Computed values

[LDA] Mg2Zn2SeTe3 (space group P-4m2), on the lattice of Cd2Zn2SeTe3: computed electronic band gap = 1.57 eV
[HISS+SOC] PtAl7 (space group C2/m): computed electronic band gap = 0.00 eV
[vdW-DF-C09] AgBrCl (space group P2₁/m), -1% uniaxial strain along [010]: computed electronic band gap = 0.00 eV
[sX-LDA] hcp In (space group P6₃/mmc), started as Cmcm: computed electronic band gap = 0.00 eV; vs expt.: In (I4/mmm): band gap 0 eV (a metal, no gap)